{"compound": "clean NiAl(110)", "system": "C atom (in a molecule with no bond to the surface; bonded to 3 C and Ru; one of 2 alike) of intact adsorbed Ru(EtCp)2, coverage 1.08 per nm²", "method": "r2SCAN ΔSCF on r2SCAN+rVV10 geometries", "remark": "not checked against measurements", "initial-state part of the C 1s shift (relative to C bonded to 3 C and Ru in gaseous Ru(EtCp)2, after adding the adsorbate-free surface's work function) [eV]": 0.59}
{"compound": "distorted form of the adsorbate-free c-TaN(100) surface", "system": "C atom (bonded to 3 H and Si; one of 4 alike) of intact adsorbed SiMe3(NHSiMe3), coverage 0.65 per nm²", "method": "r2SCAN ΔSCF on r2SCAN+rVV10 geometries", "remark": "not checked against measurements; the thin slab distorts; the surface is metastable, as it has a lower form; the slab is probably too thin, so it may be 0.4 eV off; at best metastable, as a reacted form is lower", "initial-state part of the C 1s shift (relative to C bonded to 3 H and Si in gaseous SiMe3(NHSiMe3), after adding the adsorbate-free surface's work function) [eV]": 1.19}
{"compound": "Si(100)-(2×1), with one OH and one H on each dimer, and every OH on the same side of the row", "system": "C atom (in a molecule with no bond to the surface; bonded to 2 O and C) of intact adsorbed acetic acid, coverage 0.85 per nm²", "method": "r2SCAN ΔSCF on r2SCAN+rVV10 geometries", "remark": "not checked against measurements; at best metastable, as a reacted form is lower", "initial-state part of the C 1s shift (relative to C bonded to 2 O and C in gaseous AcOH) [eV]": 0.24}
{"compound": "(2×2)-O/Ru(0001) (0.25 ML, hcp hollow)", "system": "C atom (bonded to 2 H and 2 C) of intact adsorbed (2,4-dimethylpentadienyl)(ethylcyclopentadienyl)ruthenium, coverage 0.99 per nm²", "method": "r2SCAN ΔSCF on r2SCAN+rVV10 geometries", "remark": "not checked against measurements", "initial-state part of the C 1s shift (relative to C bonded to 2 H and 2 C in gaseous Ru(EtCp)(dmpd), after adding the adsorbate-free surface's work function) [eV]": 1.55}
{"compound": "SiO₂ on 4H-SiC(0001) and (000-1) (model 4)", "system": "C atom (bonded to 3 Si at 1.79 to 1.80 Å; 2.0 Å from the defect's centre; 3.1 Å into the 4H-SiC from the interface at the C face (000-1) of 4H-SiC) at a Si vacancy (charge -2; spin moment 2 μB; 3.9 Å into the 4H-SiC from the interface at the C face (000-1) of 4H-SiC) in a stack", "method": "PBEsol ΔSCF on HSE06 geometries", "remark": "atoms' shifts narrowly missed their lab check; one small model of the interface", "initial-state part of the C 1s shift (relative to the same atom without the defect) [eV]": -1.81, "final-state (screening) part of the C 1s shift (relative to the same atom without the defect) [eV]": -0.62}
{"compound": "clean monoclinic ZrO₂(-111) slab", "system": "C atom (in CHO2; bonded to H and 2 O) of reacted HCOOH (split into CHO2 (on Zr) and H (on O)), coverage 0.75 per nm²", "method": "r2SCAN ΔSCF on r2SCAN+rVV10 geometries", "remark": "not checked against measurements; other products may be lower", "initial-state part of the C 1s shift (relative to C bonded to H and 2 O in gaseous HCOOH) [eV]": 0.44}
{"compound": "clean TiN(100)", "system": "C atom (bonded to 2 H and 2 C; one of 2 alike) of intact adsorbed BuOH, coverage 0.86 per nm²", "method": "r2SCAN ΔSCF on r2SCAN+rVV10 geometries", "remark": "not checked against measurements", "initial-state part of the C 1s shift (relative to C bonded to 2 H and 2 C in gaseous BuOH, 1.52 and 1.52 Å from its heavy neighbours, after adding the adsorbate-free surface's work function) [eV]": 0.66}
{"compound": "clean NiSi(010) surface (indexed in Pnma with b as the shortest axis)", "system": "C atom (in C3H10AlN; bonded to 3 H and N; one of 3 alike) of reacted AlH3(NMe3) (split into C3H11AlN (on Ni and Si) and H (on Si)), coverage 0.89 per nm²", "method": "r2SCAN ΔSCF on r2SCAN+rVV10 geometries", "remark": "not checked against measurements; the thin slab distorts; the surface is metastable, as it has a lower form; other products may be lower", "initial-state part of the C 1s shift (relative to C bonded to 3 H and N in gaseous AlH3(NMe3), after adding the adsorbate-free surface's work function) [eV]": 1.21}
{"compound": "monoclinic HfO₂(-111) hydroxylated to 2.3 bridged and 2.3 terminal OH groups/nm²", "system": "C atom (in C5H9O2; bonded to 2 O and C) of reacted tBuCOOH (split into C5H9O2 (on Hf) and H (on O)), coverage 0.76 per nm²", "method": "r2SCAN ΔSCF on r2SCAN+rVV10 geometries", "remark": "not checked against measurements; other products may be lower", "initial-state part of the C 1s shift (relative to C bonded to 2 O and C in gaseous tBuCOOH) [eV]": 0.70}
{"compound": "amorphous Al₂O₃ with 7.2 OH groups/nm²", "system": "C atom (bonded to 3 H and F) of intact adsorbed CH3F, coverage 0.90 per nm²", "method": "r2SCAN ΔSCF on r2SCAN+rVV10 geometries", "remark": "not checked against measurements; one small patch, and a learned potential made the glass; the surface is metastable, as it has a lower form", "initial-state part of the C 1s shift (relative to C bonded to 3 H and F in gaseous CH3F) [eV]": 0.82}
{"compound": "bare RuAl(110)", "system": "C atom (bonded to 3 H and Si; one of 3 alike) of intact adsorbed SiMe3(NMe2), coverage 1.00 per nm²", "method": "r2SCAN ΔSCF on r2SCAN+rVV10 geometries", "remark": "not checked against measurements", "initial-state part of the C 1s shift (relative to C bonded to 3 H and Si in gaseous SiMe3(NMe2), after adding the adsorbate-free surface's work function) [eV]": 1.49}
{"compound": "amorphous InGaZnO₄ with 6.9 OH groups/nm²", "system": "C atom (in C5HF6O2; bonded to H and 2 C) of reacted hexafluoroacetylacetone (enol) (split into C5HF6O2 (on Ga) and H (on O)), coverage 0.86 per nm²", "method": "r2SCAN ΔSCF on r2SCAN+rVV10 geometries", "remark": "not checked against measurements; one small patch, and a learned potential made the glass; the surface is metastable, as it has a lower form; other products may be lower", "initial-state part of the C 1s shift (relative to C bonded to H and 2 C in gaseous Hhfac) [eV]": -0.48}
{"compound": "clean Cu(111)", "system": "C atom (bonded to 3 H and N) of intact adsorbed MeNHNH2, coverage 1.14 per nm²", "method": "r2SCAN ΔSCF on r2SCAN+rVV10 geometries", "remark": "not checked against measurements", "initial-state part of the C 1s shift (relative to C bonded to 3 H and N in gaseous MeNHNH2, after adding the adsorbate-free surface's work function) [eV]": 2.06}
{"compound": "dried a-SiO₂ with strained, exposed Si atoms and 1.4 free OH groups per nm²", "system": "C atom (bonded to H and 2 O) of intact adsorbed HCOOH, coverage 0.69 per nm²", "method": "r2SCAN ΔSCF on r2SCAN+rVV10 geometries", "remark": "not checked against measurements; one small patch, and a learned potential made the glass; the surface is metastable, as it has a lower form; at best metastable, as a reacted form is lower", "initial-state part of the C 1s shift (relative to C bonded to H and 2 O in gaseous HCOOH) [eV]": 2.92}
{"compound": "bare GaN(10-10)", "system": "C atom (in C2H3O2; bonded to 2 O and C) of reacted acetic acid (split into C2H3O2 (on Ga) and H (on N)), coverage 1.01 per nm²", "method": "r2SCAN ΔSCF on r2SCAN+rVV10 geometries", "remark": "not checked against measurements; other products may be lower", "initial-state part of the C 1s shift (relative to C bonded to 2 O and C in gaseous AcOH) [eV]": 1.07}
{"compound": "clean Co(0001)", "system": "C atom (in CH3In; bonded to 3 H and In) of reacted InMe3 (split into CH3In (on Co) and 2 × CH3 (on Co)), coverage 1.19 per nm²", "method": "r2SCAN ΔSCF on r2SCAN+rVV10 geometries", "remark": "not checked against measurements; other products may be lower", "initial-state part of the C 1s shift (relative to C bonded to 3 H and In in gaseous InMe3, after adding the adsorbate-free surface's work function) [eV]": 1.67}